DFT results

BaCu3 [R3m]; DFT-r2SCAN; ρ 5.93 g/cm³; decomposition energy (negative if stable) 153 meV per atom; energy of cohesion 3.31 eV atom⁻¹; electronic density of states at the Fermi level N(E_F) 0.51 per eV per atom
Ta₂LaO₆ [#12]; DFT-r2SCAN; ρ 7.74 g/cm³; decomposition energy (negative if stable) 87 meV per atom; energy of cohesion 7.34 eV atom⁻¹; electronic density of states at the Fermi level N(E_F) 0.06 per eV per atom
Al₂Os₃Ru₃MgSi₇ [#2]; r²SCAN+rVV10; ρ 8.51 g/cm³; decomposition energy (negative if stable) 9 meV per atom; energy of cohesion 6.12 eV atom⁻¹
GaAgO₂ [#115]; DFT-r2SCAN; ρ 6.50 g/cm³; decomposition energy (negative if stable) 115 meV per atom; energy of cohesion 4.16 eV atom⁻¹
GaAgSi₃H₂Cl₃ [#2]; DFT-r2SCAN; ρ 2.93 g/cm³; decomposition energy (negative if stable) 70 meV per atom; energy of cohesion 3.30 eV atom⁻¹
Cu₂SiSe₃ [#36]; r²SCAN+rVV10; ρ 5.32 g/cm³; energy of cohesion 3.87 eV atom⁻¹ [measured: Cu2SiSe3 (β, monoclinic, Cc): density 5.237 g/cm³ (X-ray density)]
Sn₅As₆ [#164]; DFT-r2SCAN; ρ 5.47 g/cm³; decomposition energy (negative if stable) 54 meV per atom; energy of cohesion 3.06 eV atom⁻¹; electronic density of states at the Fermi level N(E_F) 0.01 per eV per atom
Hf₄Sc₄RbCsN₁₀ [#10]; DFT-r2SCAN; ρ 7.74 g/cm³; decomposition energy (negative if stable) 15 meV per atom; energy of cohesion 6.32 eV atom⁻¹
PtMnI₄ [#132]; r²SCAN+U+rVV10; ρ 5.06 g/cm³; decomposition energy (negative if stable) 167 meV per atom
Bi₃₁GdO₁₆Se₃₂ [#1]; r²SCAN+rVV10; ρ 8.09 g/cm³; decomposition energy (negative if stable) 56 meV per atom; energy of cohesion 3.48 eV atom⁻¹
Mg4Se3S [I-42m]; r²SCAN+rVV10; ρ 3.03 g/cm³; decomposition energy (negative if stable) 36 meV per atom; energy of cohesion 3.80 eV atom⁻¹
Nb₂TaRbO₈ [#13]; DFT-r2SCAN; ρ 5.60 g/cm³; decomposition energy (negative if stable) 42 meV per atom; energy of cohesion 6.56 eV atom⁻¹
AlGa₃Sm₄Sr₄O₁₆ [#5]; DFT-r2SCAN; ρ 6.68 g/cm³; decomposition energy (negative if stable) 27 meV per atom
AlTe [#194]; r²SCAN+rVV10; ρ 4.09 g/cm³; decomposition energy (negative if stable) 2 meV per atom; energy of cohesion 3.56 eV atom⁻¹
Ti₂Ni₅Mg₁₂O₂₁ [#5]; DFT-r2SCAN; ρ 4.41 g/cm³; decomposition energy (negative if stable) 56 meV per atom; energy of cohesion 5.36 eV atom⁻¹
PtRu₃Mo₆N₂ [#155]; DFT-r2SCAN; ρ 11.59 g/cm³; decomposition energy (negative if stable) 43 meV per atom; energy of cohesion 5.88 eV atom⁻¹; electronic density of states at the Fermi level N(E_F) 0.83 per eV per atom
Pb₃Zr₆C₄ [#160]; DFT-r2SCAN; ρ 8.68 g/cm³; decomposition energy (negative if stable) 50 meV per atom; energy of cohesion 6.40 eV atom⁻¹; electronic density of states at the Fermi level N(E_F) 0.34 per eV per atom
V₅B₆ [#65]; DFT-r2SCAN; ρ 5.60 g/cm³; decomposition energy (negative if stable) 6 meV per atom; electronic density of states at the Fermi level N(E_F) 0.36 per eV per atom
Ge₉Te₂ [#115]; r²SCAN+rVV10; ρ 5.38 g/cm³; decomposition energy (negative if stable) 38 meV per atom; energy of cohesion 3.76 eV atom⁻¹; electronic density of states at the Fermi level N(E_F) 0.08 per eV per atom
Ni₃Ge₂Si [#14]; DFT-PBEsol; ρ 7.63 g/cm³; decomposition energy (negative if stable) 11 meV per atom; electronic density of states at the Fermi level N(E_F) 0.28 per eV per atom
Ti₁₉N₂₀ [#123]; DFT-r2SCAN; ρ 5.10 g/cm³; decomposition energy (negative if stable) 51 meV per atom; energy of cohesion 6.60 eV atom⁻¹; electronic density of states at the Fermi level N(E_F) 0.41 per eV per atom
Heusler SnPd₂Sc; DFT-r2SCAN; ρ 8.94 g/cm³; energy of cohesion 4.76 eV atom⁻¹; electronic density of states at the Fermi level N(E_F) 0.424 per eV per atom
SrNbCN [Pmmn]; DFT-r2SCAN; ρ 5.35 g/cm³; energy of cohesion 6.02 eV atom⁻¹; electronic density of states at the Fermi level N(E_F) 0.005 per eV per atom
AlLi₃P₂ [#64]; r²SCAN+rVV10; ρ 1.88 g/cm³; decomposition energy (negative if stable) -82 meV per atom; energy of cohesion 3.47 eV atom⁻¹ [measured: AlLi3P2 (orthorhombic): density 1.9 g/cm³]
Ca24Mg7PtO32 [Fmmm]; DFT-r2SCAN; ρ 3.73 g/cm³; decomposition energy (negative if stable) 103 meV per atom; energy of cohesion 5.46 eV atom⁻¹
alpha-GeTe [#160]; r²SCAN+rVV10; ρ 6.12 g/cm³; energy of cohesion 3.33 eV atom⁻¹ [measured: density 6.2 g/cm³ (approximate), cohesive energy 589 kJ/mol, or 3.05 eV per atom (heats of formation)]
ZrSi₆₃ [#215], non-spin-polarized; DFT-r2SCAN; ρ 2.37 g/cm³; energy of cohesion 4.65 eV atom⁻¹
AlLiCs₂As₂ [#64]; optB86b-vdW; ρ 4.41 g/cm³; decomposition energy (negative if stable) 10 meV per atom
CoFeSb [#87]; DFT-r2SCAN; ρ 7.30 g/cm³; decomposition energy (negative if stable) 327 meV per atom; energy of cohesion 3.82 eV atom⁻¹; electronic density of states at the Fermi level N(E_F) 0.38 per eV per atom
HfCs₂SBr₄ [#123]; r²SCAN+rVV10; ρ 4.52 g/cm³; decomposition energy (negative if stable) 48 meV per atom; energy of cohesion 4.04 eV atom⁻¹
Si₃₉C₄₁ [#5]; r²SCANh; ρ 3.25 g/cm³; decomposition energy (negative if stable) 39 meV per atom
HfRu₂Si [#225]; DFT-r2SCAN; ρ 11.69 g/cm³; decomposition energy (negative if stable) -82 meV per atom; energy of cohesion 6.75 eV atom⁻¹